DFT results

When La4NiPt3Sn2 (Cm) (-1% biaxial strain in the (010) plane) is calculated with SevenNet-l3i5 (machine-learned potential) (remark: doubtful: it relaxed to a cell whose proportions differ from the given one's by over 8%), the energy relative to the unstrained cell is 1.217 meV/atom and the mean in-plane stress, positive in tension is -0.776 GPa.